We ran r²SCAN with half a core hole on an O atom (neighbours Zn at 1.95 Å (which has 4 O), Zn at 1.99 Å (5 O), Zn at 2.07 Å (4 O), In at 2.08 Å (5 O)) in amorphous form of InGaZnO₄ (defect-free, melt-quenched sample 5, broadened by 1 eV, energy scale aligned to the experimental peak of ZnO) (remark: not checked against measurements; a learned potential made the glass) and found that its O K-edge absorption intensity at the top of peak 1 of 3 (as a cross section) is 1.05 Mb, its oxygen K-edge photoabsorption cross section at peak 2 of 3 is 1.02 Mb and its O K-edge XANES intensity at the top of peak 3 of 3 (as a cross section) is 0.69 Mb.